DFT results

trigonal Ta2HfSi3C6 (P3m1, trigonal) by HSE12s -> density of states within about 0.4 eV of the Fermi level 0.260 states/eV per atom
Ga2Al2N3As (P3m1), +3% biaxial strain in the (0001) plane, other dimensions held by r²SCAN (remark: without LO-TO splitting) -> top optical phonon 690 cm⁻¹
monoclinic InGa3P2Sb2 (Pm, monoclinic), uniaxial strain ε = -4.5% along [100] by r²SCAN -> calculated band gap 0.00 eV
tetragonal BaAgAu2Ga (I-4m2, tetragonal) by PET-OMat-S (machine-learned potential) -> bulk modulus 57 GPa
CsRbCd2P2 (P4mm) by PET-MAD-S 1.6+D3(BJ) (machine-learned potential) -> shear modulus (Hill average) 17.58 GPa, Young's modulus (Hill average) 43.73 GPa, elastic constant C11 64.33 GPa, elastic constant C12 11.40 GPa, elastic constant C13 17.15 GPa, elastic constant C33 39.64 GPa
tetragonal CaInSe2 (P4/mmm, tetragonal) by PBEsol -> volume 25.1 Å³ per atom
tetragonal RuIrNi2Si8 (P4/mmm, tetragonal) by HSE06 -> density of states within about 0.4 eV of the Fermi level 0.233 states/eV per atom, shear modulus (Hill average) 46.77 GPa, Young's modulus (Hill average) 129.0 GPa, elastic constant C11 193.3 GPa, elastic constant C12 166.2 GPa, elastic constant C13 165.2 GPa
orthorhombic Nb2Pd (Fmmm, orthorhombic) by PBEsol -> density of states within about 0.2 eV of the Fermi level 0.705 states/eV per atom, mean Fermi velocity 5.087 10⁵ m/s
tetragonal TaMoSi2As2 (P4mm, tetragonal) by r²SCAN -> volume 15.7 Å³ per atom
monoclinic CaSnTe2 (C2/m, monoclinic) by LDA -> calculated band gap 0.23 eV
cubic Mn2RuSn (F-43m, cubic), (111)-plane biaxial strain: -0.5% by LDA -> net moment 1.66 μB per atom
SrRuP (P4/nmm) by MACE-MPA-0 (machine-learned potential) -> elastic constant C44 17.20 GPa, Poisson's ratio (Hill average) 0.260, longitudinal speed of sound in a polycrystal 4.365 km/s, transverse speed of sound in a polycrystal 2.486 km/s, elastic Debye temperature 283.7 K
hexagonal TaW2VP4 (P-6m2, hexagonal) by PET-OMat-S (machine-learned potential) -> bulk modulus 203 GPa
rocksalt PbSe, +1.8% [001]/[110] shear strain by SCAN -> energy relative to the unstrained cell 0.530 meV/atom, shear stress 0.327 GPa
rhombohedral KRb2YI6 (R-3, rhombohedral) by LAK (remark: doubtful) -> mean electron mass 1.82 electron masses
rhombohedral Mg3TiRh4 (R-3m, rhombohedral) by r²SCAN -> lattice constant a 4.365 Å, lattice constant c 21.25 Å, density 7.562 g/cm³, mean distance to the nearest neighbour 2.624 Å
CsLi2BiBr6 (R-3), +1% biaxial strain in the (10-10) plane, other dimensions held by SevenNet-0 (machine-learned potential) -> energy relative to the unstrained cell 0.527 meV/atom, mean in-plane stress, positive in tension 0.214 GPa
trigonal Ba2AlAu (P3m1, trigonal) by rSCAN -> volume 42.0 Å³ per atom
monoclinic Cd3Zn2STe4 (Cm, monoclinic), (010)-plane biaxial strain: -3.6% by PBEsol -> lowest optical phonon at the zone centre (negative if imaginary) 28.40 cm⁻¹
Hf3TiN4 (P4/mmm) by r²SCAN -> calculated band gap 0.00 eV
monoclinic SnGeSe4 (C2/m, monoclinic), biaxially strained by +1.5% in the (100) plane, cell otherwise fixed by PET-OMAD-S+D3(BJ) (machine-learned potential) (remark: doubtful: it relaxed to a cell whose proportions differ from the given one's by over 8%) -> energy relative to the unstrained cell 4.630 meV/atom, mean in-plane stress, positive in tension 2.217 GPa
tetragonal Ba3Lu2S6 (I4/mmm, tetragonal) by r²SCAN+D3(BJ)-ATM -> mean electron mass 0.91 electron masses
tetragonal Cu2InGaSe4 (I-4, tetragonal) by HSE06 -> calculated smallest direct gap 1.112 eV
tetragonal ZrCo2Al (I4/mmm, tetragonal) by HSE06 (remark: doubtful) -> volume 15.1 Å³ per atom
tetragonal GaVO4 (I-4, tetragonal) by PET-OMat-S (machine-learned potential) -> bulk modulus 13 GPa
AlNbO4 (F-43m) by WC -> calculated band gap 5.01 eV
La2C2SO (Cm) by PBEsol (remark: doubtful: the cell and its end members may not have kept one structure) -> energy of mixing from LaCO and LaCS in the C2/m structure 147.3 meV/atom
reidite (ZrSiO4), (001)-plane biaxial strain: +1.6% by HSE06+BSE -> binding energy of the lowest direct exciton 0.792 eV, energy of the lowest bright exciton 5.158 eV, refractive index at 589 nm with excitons 2.126 [expt.: unstrained ZrSiO4 (zircon, I41/amd): refractive index = 1.923 (at 589.3 nm, 293 K)]
tetragonal Pd2Ni2GeSi (P4mm, tetragonal) by optPBE-vdW -> volume 13.6 Å³ per atom
cubic ScCo2Sn (Fm-3m, cubic), (001)-plane biaxial strain: -1.5% by PBEsol+DMFT -> largest lasting moment of a d shell in the paramagnet 0.464 μB, largest instantaneous moment of a d shell 1.428 μB, mass enhancement of the quasiparticles 1.969
rhombohedral Hg4Se3Te (R3m, rhombohedral), (11-20)-plane biaxial strain: -2.4% by PET-MAD-S 1.6 (machine-learned potential) (remark: without LO-TO splitting) -> top optical phonon 178 cm⁻¹
trigonal TiMoHfC3 (P3m1, trigonal) by r²SCAN -> energy of formation -0.24 eV per atom